Computed values

Formula	Symmetry	Case	Method	Remark	Result
Ti3SiC2	P63/mmc	Sc on Si's site	RPBE on r²SCAN geometries	not checked against measurements	Sc impurity formation energy, referenced to bulk Sc and bulk Si 1.49 eV
Al(C2H5)Cl2_ads → Al(C2H5)Cl_ads + Cl_ads on aluminum-terminated NiAl(100)	-	-	harmonic transition-state theory on r²SCAN+rVV10//rev-vdW-DF2	the same calculation in rev-vdW-DF2 missed its lab check on barriers	log10 k_fwd (s⁻¹) at 200 °C 9.9; log10 k_fwd (s⁻¹) at 300 °C 10.5; log10 k_fwd (s⁻¹) at 400 °C 10.9; log₁₀(k_−1/s⁻¹), reverse step, per site with θ = 1 for each reacting adsorbate, T = 300 °C 10.3; log10 of the probability of reaction per surface impingement from the gas at 300 °C 0.0
single Si_Ni substitutional defect in the first atomic layer of ferromagnetic Ni(100)	-	-	rev-vdW-DF2	this method missed its lab check on pure metals	Si-on-Ni substitutional formation energy E_form with chemical potentials from the elemental solids (Ni ferromagnetic) -1.80 eV; energy of the impurity at this site relative to the same kind of site 5.2 Å deep (negative means more stable here) -0.21 eV
bixbyite In2O3	-	F_i–Mo_In center, lowest formation energy configuration for each q	HSE06 hybrid DFT	not checked against measurements	ε(+1/0) − E_v 2.56 eV; pressure coefficient of ε(+1/0) − E_V 1 meV/GPa; pressure dependence of the (+1/0) level depth below E_C, d(E_C − E_T)/dP 36 meV/GPa
bare Rh(111)	-	band of the antisymmetric deformation of CH3 bonded to two Rh (the lower in wavenumber of 2 such; one mode per cell) at the reacting site after the step OMe* → O* + CH3* (earlier: OMe is adsorbed alone), 1.0 nm² cell	DFT (PBEsol)	not checked against measurements; the product may have lower forms	infrared intensity I_⊥ (per cell, field perpendicular to the surface plane) 0.0 km/mol
RuAl(110) slab with one Zn atom substituted at the Al site 4.2 Å below its Al/Ru-terminated surface	-	-	rev-vdW-DF2	-	Zn height above the topmost atoms of the clean surface -4.21 Å; off-site relaxation distance of zinc 0.00 Å; minimum Zn–Ru interatomic distance 2.59 Å; minimum Zn–Al interatomic distance 2.98 Å; Bader charge on Zn 0.25 e; maximal displacement magnitude among host atoms 0.02 Å
alpha-cristobalite SiO2 (101) surface carrying 4.9 × 10¹⁴ single silanols/cm²	-	band of the bend of OH bonded to Si (one mode per cell) at the reacting site after the step O-HfCl3* + H2O → O-HfCl2(OH)* + HCl (earlier: HfCl4 binds at O-H and loses Cl as HCl), lateral cell size 1.6 nm²	r²SCAN+rVV10	the product may have lower forms	portion of the band attributable to the stated motion 69 %
m-HfO2	-	Cu_i–Sn_Hf center, charge 0, spin 1/2, about C1 symmetry, nucleus: O with 3 Hf at 2.12 to 2.26 Å and 1 Sn at 2.21 Å, 2.21 Å from the atom with the most spin	HSE06 hybrid DFT	this charge is never the stable one	isotropic hyperfine interaction with the oxygen-17 nucleus -59.0 MHz; anisotropic ¹⁷O hyperfine coupling constant b (A∥ = a + 2b) -7.11 MHz; quadrupolar coupling constant χ of oxygen-17 -1.93 MHz; EFG asymmetry (V_xx − V_yy)/V_zz 0.19; local spin population from Voronoi analysis 0.055 electrons; net s-electron spin within the atom's projector augmented-wave sphere 0.006 electrons
amorphous Ga-Zn oxide (Ga:Zn = 1:5)	-	O atom (neighbours Ga at 1.90 Å (which has 4 O), Zn at 1.96 Å (4 O), Zn at 1.98 Å (4 O), Zn at 2.36 Å (5 O)), defect-free, quenched sample 4, 1 eV broadening, energy scale calibrated to ZnO's measured peak	r²SCAN with a full core hole	such values missed their lab check; a learned potential made the glass	O K-edge XANES onset energy at σ = 0.25 Mb 532.42 eV; centre of gravity of the oxygen K-edge X-ray absorption spectrum over 528–548 eV 538.43 eV; O K-edge XANES peak energy (peak 1 of 2) 534.4 eV; energy of the 2nd of 2 peaks in the O K-edge XANES 542.5 eV
missing Si atom near the SiO2/4H-SiC(11-20) interface	-	2.3 Å into the 4H-SiC from interface 1, at a site bonded to 4 C, Fermi level at the VBM of 4H-SiC, against Si	HISS	one site in one model; the defect moves or rebonds away from this site; not checked against measurements	formation energy, charge state -1 9.98 eV
ordered Hf0.5Zr0.5O2	Pc	H_i–Mg_Hf center, μ_tot(q = 0) = 1 μB, μ_tot(q = -1) = 0 μB, q = -1 in a metastable atomic configuration	DD-r²SCAN	one charge is never the lowest (negative U); such barriers missed their lab check, and real ones can be far lower	classical electron-capture energy barrier from the crossing of the configuration-coordinate curves, initial charge 0 2.30 eV
reaction Ti(cyclo[CCHCHCHCH])(Cp)* → Ti(Cp)* + cyclo[CCHCHCHCH]* on Si/Ti-terminated C54-TiSi2(131) (axes a < b < c)	-	-	RPBE//rev-vdW-DF2	this method puts whole depositions too far uphill; an adsorbate's ring lies on the surface, and has nearly left its metal	reaction energy relative to isolated adsorbed species, without coadsorbate interactions -0.14 eV
MFM capacitor at V = 0 (film: Pca21 Hf0.5Zr0.5O2 (001), both electrodes: Au (111))	-	8 cation planes thick, ordered alloy, fcc Au strained to fit the film, abrupt single-domain model, polarization counted from cubic fluorite, polarized from bottom to top, with one O moved from the film's outermost layer into the electrode at the bottom interface, one per 79 Å², neutral cell, planes counted from the interface that the polarization points away from	r²SCAN+rVV10	not checked against measurements; an electrode reconstructed	mean Bader charge per cation in cation plane 7 2.67 e; mean Bader charge per cation in cation plane 8 2.54 e
the aqueous cleavage of the Hf-O bond of Hf(OH)3-OHf(OH)3 (a cluster model of HfO2) by F⁻	-	2 further explicit waters, etchant at 1 mol/L, a path on which the metal first binds the new group	B3LYP-D4/C-PCM	this method missed its lab check; the metal has fewer neighbors than in many solids, so may react far more easily than its film; the metal may hold too few waters; ωB97M-V's barriers on metals are below measured ones; forms with a further bridge, which can be much lower, were left out	ΔG(lower → upper point) at T = 25 °C using the barrier-determining pair from ωB97M-V 46.0 kJ/mol
gaseous Mo(NtBu)Me2	-	name: (tert-butylimido)dimethylmolybdenum	G0W0@ωB97X-D3(BJ)//ωB97X-D3(BJ)	not checked against measurements	BE of occupied level 19 (levels counted from the highest, degeneracies grouped) 22.4 eV; BE of occupied level 20 (levels counted from the highest, degeneracies grouped) 22.9 eV; BE of occupied level 21 (levels counted from the highest, degeneracies grouped) 26.7 eV
MgO	Fm-3m	O primary knock-on atom (PKA), 184-atom simulation box at 0 K, 6 bonded Mg neighbours, knock-on along [0.63 1 -0.58] at 40° to the direction towards one of them, Mg atom 3.5 Å forward along the recoil axis and 0.9 Å off it	r²SCAN molecular dynamics	-	greatest distance of the primary recoil atom from its original site for an initial kinetic energy of 35.7 eV 2.69 Å; greatest distance of the primary recoil atom from its original site for an initial kinetic energy of 42.8 eV 3.71 Å; greatest distance of the primary recoil atom from its original site for an initial kinetic energy of 51.4 eV 3.52 Å; greatest distance of the primary recoil atom from its original site for an initial kinetic energy of 61.6 eV 4.00 Å; greatest distance of the primary recoil atom from its original site for an initial kinetic energy of 74 eV 5.13 Å; greatest distance of the primary recoil atom from its original site for an initial kinetic energy of 81 eV 5.77 Å
bare Pt(111)	-	reaction WF5* → WF4* + F* (further dissociation; following WF6 → WF5* + F*; the grafted W is bonded to one Pt of the surface), 1.07 nm² cell	r²SCAN+rVV10	its electronic state is in doubt	ZPE contribution to the activation energy 0.00 eV; zero-point vibrational energy (ZPVE) correction to the reaction energy 0.00 eV
hydrolytic Si–N scission mediated by aqueous H2SO4 in a Si(NHSiH3)2F-NHSiH3 cluster representing silicon nitride	-	associative reaction path, 1 M etchant as a preformed complex, 3 added explicit waters	r²SCAN-D4/SMD//B3LYP-D4	this method missed its lab check; another of the molecules may react from a side branch more easily; ωB97M-V's Si-N barriers are far below those from measured etch rates	Gibbs free energy barrier at 25 °C (largest rise from the reactants or any preceding minimum, including off-path minima) 36.0 kJ/mol; per-bond log10 TST rate (rate in s⁻¹) for 1 M preassociated etchant at T = 25 °C 6.5
amorphous Ga-Zn-O with Ga:Zn = 5:1	-	O atom (bonded to 2 Ga and 1 Zn; 2.69 Å from the defect) at an O vacancy (charge 0; the missing O was bonded to 3 Ga; nearest metals Ga at 1.5 Å, Ga at 1.7 Å, Ga at 2.4 Å, Ga at 3.1 Å and Ga at 3.4 Å)	r2SCAN meta-GGA	not checked against measurements; a learned potential made the glass; with the core hole its sign may differ	O 1s binding energy shift in the initial-state approximation, relative to the O mean in the pristine film -0.28 eV; defect-induced initial-state shift in the O 1s binding energy of the same atom -0.06 eV
AlClF_ads → AlCl_ads + F_ads on aluminum-terminated Ni2Al3(10-11)	-	-	harmonic transition-state theory on rev-vdW-DF2	this method missed its lab check on barriers	log10 k_fwd (s⁻¹) at 200 °C 9.2; log10 k_fwd (s⁻¹) at 300 °C 9.8; log10 k_fwd (s⁻¹) at 400 °C 10.2; log₁₀(k_−1/s⁻¹), reverse step, per site with θ = 1 for each reacting adsorbate, T = 300 °C 6.9
V_O with added H near the a-HfO2/a-Al2O3 interface	-	in the amorphous Al2O3, 0.9 Å away from interface 1	HSE06 hybrid DFT	one site in one model; this method missed its lab check	177Hf isotropic hyperfine interaction at the main spin-bearing atom, charge state 0 -86.2 MHz
the product complex of the gas-phase ligand exchange WH3Cl2 + SiH4 → WH4Cl + SiH3Cl	-	doublet	PW6B95-D3(BJ)//ωB97X-D3(BJ)	not checked against measurements; strong spin-orbit coupling is left out	H(298 K) − ΣH(free reactants, 298 K) -24.9 kJ/mol
rutile GeO2	P42/mnm	Pt migration by the interstitial mechanism, path: the lowest for long-range travel along one line, charge +2	HSE06 hybrid DFT	not checked against measurements	lowest eigenvalue of the saddle-point elastic dipole tensor relative to the orientation-averaged ground state (positive for lattice expansion) -29.3 eV; intermediate principal component of the activation elastic dipole, saddle point minus orientation-averaged ground state (positive if it expands the crystal) 7.6 eV; largest eigenvalue of ΔP_ij = P_ij(saddle) − ⟨P_ij(ground state)⟩ averaged over orientations (positive for lattice expansion) 7.6 eV
monoclinic ZrO2	P21/c	Ta on Zr's site next to a vacancy of O, charge 0, spin 1/2, on the O site with 4 Zr at a mean 2.21 Å, about C1 symmetry, nucleus: Zr with 7 O at 2.04 to 2.27 Å, 3.58 Å from the atom with the most spin	DD-PBE0 on HSE06 geometries	not checked against measurements	C_Q(⁹¹Zr) -22.1 MHz
HfO4Si	I4_1/amd	Be_Hf defect	HSE06 hybrid DFT	a charge may not be stable; the host's gap may be too narrow	ε(+3/+2) − E_v 0.22 eV; E_c − ε(+3/+2) 7.03 eV
α-Al2O3	R-3c	interstitial Ru, charge 0, spin 1, about S6 symmetry, nucleus: O with 4 Al at 1.86 to 2.13 Å and 1 Ru at 2.22 Å, 2.22 Å from the atom with the most spin, mean of 6 alike	DD-PBE0 on HSE06 geometries	the ground state is unsure	isotropic hyperfine interaction with the oxygen-17 nucleus -35.7 MHz; anisotropic ¹⁷O hyperfine coupling constant b (A∥ = a + 2b) -5.69 MHz; quadrupolar coupling constant χ of oxygen-17 -1.46 MHz; local spin population from Voronoi analysis 0.065 electrons
Zn-substituted polar orthorhombic ZrO2 with Zn on 3.12% of cation sites and 1.56% of the O sites vacant to compensate it	-	epitaxially strained to the (001) plane of the polar phase at 0% biaxial strain, in its own lowest-energy orientation, single Zr31ZnO63 SQS	DFT-LDA	not checked against measurements	smallest of the three pseudocubic lattice parameters 5.014 Å; b_pc (a_pc ≤ b_pc ≤ c_pc) 5.043 Å; largest pseudocubic lattice parameter 5.206 Å
the Σ83 (735)[11-2] symmetric tilt grain boundary in rock-salt ZrN	-	-	r2SCAN meta-GGA	-	shortest N-N contact 2.60 Å; minimum N–Zr separation 2.12 Å; shortest Zr-Zr contact 2.88 Å
amorphous In-Ga-O with In:Ga = 1:2	-	Ga atom (neighbours O at 1.80, 1.85 and 1.90 Å; H at 1.66 Å; nearest metal Ga at 3.07 Å; 1.66 Å from the defect) at an O vacancy holding one H (charge +1; as H on metal; the missing O was bonded to 1 In and 2 Ga; nearest metals Ga at 1.7 Å, In at 2.2 Å, Ga at 2.4 Å, In at 3.2 Å and Ga at 3.6 Å)	LAK ΔSCF on r²SCAN geometries	not checked against measurements; a learned potential made the glass; without the cell's charged background, about 0.2 eV higher per unit of positive charge	Ga 2p chemical shift in binding energy, referenced to the average of all Ga sites in the defect-free film 0.39 eV
amorphous In-Zn-O with In:Zn = 1:3	-	O atom (bonded to 1 In and 3 Zn; 2.51 Å from the defect) at an O vacancy with one H 4.1 Å away (charge -1; as H on metal; the missing O was bonded to 1 In and 3 Zn; the metals nearest to the vacant site are In at 1.4 Å, Zn at 1.8 Å, Zn at 2.1 Å, Zn at 2.7 Å and Zn at 3.3 Å)	r2SCAN meta-GGA	not checked against measurements; a learned potential made the glass; it may ionize in a larger cell; metals trap two of the electrons, and in HSE06 such forms are almost never as stable as charge +1; without the cell's charged background, about 0.2 eV higher per unit of positive charge; with the core hole its sign may differ	O 1s binding energy shift in the initial-state approximation, relative to the O mean in the pristine film -0.18 eV; defect-induced initial-state shift in the O 1s binding energy of the same atom -0.48 eV
CH3N* → CH3* + N* on the Sc/Si-terminated ScSi(010) surface (lattice constants c < a < b)	-	-	rev-vdW-DF2	this method missed its lab check	activation energy from the adsorbed reactant 1.49 eV
4H-CSi	-	Tc_Si defect, 4H polytype, charge 0, spin 1/2, on the quasi-cubic site of Si, about C1 symmetry, nucleus: C with 3 Si at 1.87 to 1.88 Å and 1 Tc at 2.04 Å, 2.04 Å from the atom with the most spin	r²SCAN on HSE06 geometries	-	local spin population from Voronoi analysis 0.014 electrons